Simulation summary

| Crystal | Symmetry | Theory | Calculated minimum direct energy gap [eV] | Crystal density [g/cm³] | Formation energy ΔEcp relative to the most competing phases [meV per atom] |
|---|---|---|---|---|---|
| Sc3AlO6 | Ia-3 | HSE06 | 4.85 | 3.88 | 61 |